Hf2TiRh2NiAl3 (space group Amm2), neutral Al vacancy (4-fold site), 27-atom cell | DFT-PBEsol | N(E) within ~0.4 eV of E_F 0.577 states/eV per atom
purple plague (AuAl2), Al-site Fe (Fe_Al), 1/16 substitution | DFT-r2SCAN | N(E) within ~0.4 eV of E_F 0.324 states/eV per atom | electron spin polarization in an energy window around E_F -5.77 % | total spin magnetic moment of the cell 2.984 μB | maximum local spin moment 3.325 μB
La3Ru2Sn7 (space group P2/m, monoclinic), Sn-site Sb (Sb_Sn) (site 3 of 4), 1/14 substitution | DFT-HSE06 | N(E) within ~0.4 eV of E_F 0.475 states/eV per atom
RhInBi (space group F-43m, cubic), Rh-site Ir (Ir_Rh), 1/8 substitution | DFT-HSE06 | N(E) within ~0.4 eV of E_F 0.350 states/eV per atom
CaAu7 (space group Fm-3m, cubic), neutral Au self-interstitial (Au_i), 32-atom supercell | DFT-PBEsol | N(E) within ~0.4 eV of E_F 0.295 states/eV per atom
TiSn3S5Se3 (space group P1), neutral S vacancy (site 5 of 5), 24-atom cell | DFT-r2SCAN | N(E) within ~0.4 eV of E_F 0.127 states/eV per atom
Fe2Ga2S5, Al substituting for Fe in a sheet, 1 in 8 | DFT-r2SCAN (remark: not the ground state; doubtful: the cells may be in different spin or electronic states, so their differences needn't come from the stated change) | N(E) within ~0.4 eV of E_F 0.270 states/eV per atom
Hf5ZrRuS (space group P1, triclinic) | DFT-PBEsol | N(E) within ~0.4 eV of E_F 0.674 states/eV per atom | mixing enthalpy with respect to P-1 Zr6RuS and P-1 Hf6RuS 5.907 meV per atom
CaAgAl3 (space group I4mm, tetragonal) | DFT (LDA) | N(E) within ~0.4 eV of E_F 0.366 states/eV per atom
Zr2Ni12Si7 (space group P-3), Zn substituting for Si (6-fold site), 1 in 14 | WC (remark: doubtful: the average over energy may be far from the value at the Fermi level itself, and can even change the other way) | N(E) within ~0.4 eV of E_F 0.539 states/eV per atom
NiSiP2 (space group P-4m2), neutral Si-on-P antisite, 32-atom cell | DFT-r2SCAN | N(E) within ~0.4 eV of E_F 0.387 states/eV per atom
Zr4C2SbS (space group P-6m2, hexagonal), neutral Zr-site vacancy (V_Zr) (site 2 of 2), 32-atom supercell | AM05 | N(E) within ~0.4 eV of E_F 0.380 states/eV per atom